Simulation summary

rhombohedral TlNdTe2 (R-3m) by HSE06 hybrid DFT (remark: 4f levels left out) → calculated least direct gap 1.80 eV, calculated band gap with spin-orbit coupling 0.82 eV
Ca2CoTeO6 (P21/c), neutral O vacancy by r2SCAN+U → change of the net moment by a vacancy 0.00 μB
monoclinic Sr2FeSbO6 (C2/m) by r2SCAN+rVV10 → formation energy -2.46 eV per atom
(110)-oriented tetragonal Ir2Al3 surface (I4/mmm) by r2SCAN meta-GGA → surface energy 1.05 J/m²
orthorhombic FeNi2 (Immm) by r2SCAN meta-GGA → bulk modulus 203 GPa
LaIr2 (Fd-3m), (100) surface by r2SCAN meta-GGA → surface energy 1.79 J/m²
(210)-oriented orthorhombic HfCrSi surface (Pnma) by PET-MAD, on structures that it relaxed and DFT didn't (remark: on (210), next to Cr and Hf) → energy of NH3's fragments side by side by a learned potential, which relaxed the structures -1.88 eV
rhombohedral Li5Ba2Cd12 (R-3m) by r2SCAN+rVV10 → formation energy -0.26 eV per atom
YCuGa3 (I-4m2), (112) surface by the study of adsorption in HSE06+D4 (starting from r2SCAN's structures) → adsorption energy of S by HSE06+D4 -1.83 eV
trigonal Ca2Bi2Se5 (P-3m1) by r2SCAN meta-GGA → density 5.76 g/cm³, energy above competing phases 14 meV/atom, cohesive energy 3.63 eV/atom
Zn2Ti3O8 (P4332) by HSE06 hybrid DFT → calculated band gap 4.49 eV
Rb4SiS4 (P42/nmc) by r2SCAN+rVV10 → bulk modulus 23 GPa
(001)-oriented inverse spinel NiFe2O4 surface (Imma) by r2SCAN+U (remark: may be polar) → surface energy 1.55 J/m²
monoclinic SiSeS (P2_1/c), P interstitial defect by the study of a defect (r2SCAN+rVV10, against HSE06's band edges) → defect's formation energy in mid-gap, under the growth that favours it 1.85 eV, interstitial's formation energy in mid-gap, from its element 1.85 eV
Ba2IrO4 (I4/mmm) by r2SCAN meta-GGA → formation energy -2.13 eV per atom
Bi3FeNb12O36 (P1) by r2SCAN meta-GGA (remark: the magnetic order is undecided) → largest atomic moment 3.77 μB, magnetisation 0.09 T, lead of parallel spins over the best other order 0.0 meV per magnetic atom
triclinic CaGe7P10 (P1) by r2SCAN meta-GGA → density 3.63 g/cm³, energy above competing phases 72 meV/atom, cohesive energy 3.62 eV/atom
B6As (R-3m), (10-11) surface by band alignment in G0W0 (on r2SCAN's bands) (remark: about 0.5 eV less on a face of like energy) → ionisation energy by G0W0 7.49 eV, electron affinity by G0W0 at the most stable face 3.92 eV
trigonal MnAl3 (P-3m1) by r2SCAN meta-GGA → volume 14.8 Å³ per atom
Hf2MnSi2 (P4/mbm), (201) surface by r2SCAN meta-GGA → surface energy 1.92 J/m²
tetragonal Sc3Mg4Al (P4mm) by r2SCAN meta-GGA (remark: the magnetic order is undecided) → largest atomic moment 0.33 μB, magnetisation 0.06 T, size of the spin polarisation at Fermi level 41 %, lead of parallel spins over the best other order 2 meV per magnetic atom
(201)-oriented monoclinic BiTe2 surface (C2/m) by r2SCAN+rVV10 (remark: may be polar) → surface energy 0.42 J/m²
rhombohedral CdZn4Se5 (R3m) by a search for surface states (r2SCAN+rVV10) (remark: may differ on a face or cut of like energy) → calculated reach of empty surface states into the gap 0.00 eV, calculated reach of filled surface states into the gap 0.00 eV, calculated part of the gap that surface states fill 0.00 eV
monoclinic Ca2TiWO6 (P2_1/c) by r2SCAN+U (remark: the crystal is unstable) → energy to give off O2 5.66 eV per molecule
TaRh6In5 (Cmmm) by r2SCAN, from the Fermi surface → mean plasma frequency 3.85 eV
monoclinic AgHgBr3 (C2/m) by r2SCAN+D4 → formation energy -0.48 eV per atom
rutile SnO2 (P42/mnm), (110) surface by G0W0@r2SCAN, with the vacuum from r2SCAN → electron affinity by G0W0 6.27 eV, ionisation energy by G0W0 at the most stable face 9.59 eV; vs lab value: SnO2 (P42/mnm): electron affinity 4.8 eV, ionisation energy 8.6 eV
GdGaO3 (Pnma) by r2SCAN meta-GGA → calculated band gap 4.65 eV
Bi4SeS2 (R-3m) by r2SCAN+D4 → lowest plasma frequency of any direction 0.81 eV, highest plasma frequency of any direction 1.54 eV, plasma frequency along a 1.54 eV, plasma frequency along b 1.54 eV, plasma frequency along c 0.81 eV, root-mean-square Fermi velocity 4.23 10⁵ m/s
rhombohedral Ta2VC2 (R-3m) by r2SCAN meta-GGA → shear modulus 172 GPa, Young's modulus 427 GPa
(310)-oriented cubic Sm3Au3Bi4 surface (I-43d) by r2SCAN+rVV10 (remark: may be polar) → surface energy 1.07 J/m²
orthorhombic TiFeGe2 (Pbam), dilute Mg impurity by r2SCAN meta-GGA → heat of solution of Mg 0.02 eV, heat of solution of Mg at saturation 0.54 eV, change of volume by one atom of Mg 2.9 Å³